Computed values

Calculations on P on Ga's site in zinc-blende GaP (F-43m) (charge 0) with r2SCAN (remark: such values missed their lab check, which had only other elements) yield an initial-state P 2p binding-energy shift from the perfect crystal (one atom 0.6 Å from the defect's centre) of 1.31 eV, an initial-state P 2p binding-energy shift from the perfect crystal (mean over 3 atoms 2.2 Å from the defect's centre) of 0.64 eV, an initial-state P 2p binding-energy shift from the perfect crystal (one atom 2.8 Å from the defect's centre) of -0.87 eV, an initial-state Ga 2p binding-energy shift from the perfect crystal (mean over 3 atoms 3.4 Å from the defect's centre) of 0.00 eV, an initial-state Ga 2p binding-energy shift from the perfect crystal (mean over 2 atoms 3.9 Å from the defect's centre) of 0.20 eV and an initial-state P 2p binding-energy shift from the perfect crystal (mean over 3 atoms 4.0 Å from the defect's centre) of 0.02 eV.